First-principles data

At the GGA-PBE level, S3SeSnW (P3m1, trigonal) (remark: doubtful: it includes the strain energy of another functional's geometry) shows a ΔEf of -0.26 eV/atom.

According to r²SCAN, PtNi3GeSi3 (Pm) (remark: doubtful: it includes the strain energy of another functional's geometry) has a ΔEf of -0.47 eV/atom.

At the DFT-LDA level, AlGaInSb3 (P3m1, trigonal) shows a ΔEf of -0.13 eV/atom.

At the r²SCAN level, NbO4V (I41md, tetragonal) (spins ferromagnetic) (remark: doubtful: it includes the strain energy of another functional's geometry) shows a ΔEf of -2.74 eV/atom.

At the PET-OMat-S (machine-learned potential) level, ordered Sn0.5Ge0.5N (R3m, rhombohedral) shows a ΔEf of 0.11 eV/atom.

At the GGA-PBEsol level, Sc3In2Al3N8 (Cm) (Cm order with 67% unlike pairs) shows a ΔEf of -1.09 eV/atom.

At the GGA-PBEsol level, N3Sc2Y (C2/m, monoclinic) (remark: doubtful: it includes the strain energy of another functional's geometry) shows a ΔEf of -1.97 eV/atom.

At the GGA-PBEsol level, AlCu6Ge (Pmm2, orthorhombic) shows a ΔEf of -0.12 eV/atom.

According to GGA-PBEsol, FeNi2Te4 (Fd-3m, cubic) has a ΔEf of -0.14 eV/atom.

According to SCAN, C3GeSi3Sn (P3m1, trigonal) (remark: doubtful: it includes the strain energy of another functional's geometry) has a ΔEf of 0.33 eV/atom.

According to GGA-PBE, GeO8SiZn4 (P3m1, trigonal) has a ΔEf of -1.63 eV/atom.

At the DFT-LDA level, Ba3O9Ti2Zr (Pmm2, orthorhombic) (remark: doubtful: it includes the strain energy of another functional's geometry) shows a ΔEf of -3.53 eV/atom.